Calculated properties

- Al2CoIr2FeMn2 [P-4m2, No. 115]: PET-OMat-S (machine-learned potential) single-crystal elastic constant C44 133.4 GPa, Poisson's ratio (Voigt–Reuss–Hill average) 0.293, aggregate compressional wave velocity VP 5.476 km/s, polycrystalline transverse sound velocity 2.964 km/s, θD from the mean sound velocity 421.5 K
- zinc aluminum selenide [R-3m, No. 166], +3% (0001) biaxial strain: HSE06+D3 a 3.956 Å, unit-cell parameter c 38.16 Å, density ρ 4.193 g/cm³, average nearest-neighbor distance 2.403 Å, min. Al–1NN distance 2.297 Å, distance from Al to its farthest first-shell neighbor 2.497 Å [experiment: unstrained ZnAl2Se4 (chalcopyrite type, I-4): density = 4.37 g/cm³]
- Cd2SrBa [R3m, No. 160], at the lattice parameters of BaSrZn2: MACE-MPA-0 (machine-learned potential) bulk elastic modulus 26 GPa
- Na2BrI [Imma]: DFT-r2SCAN θD from the mean sound velocity 193.1 K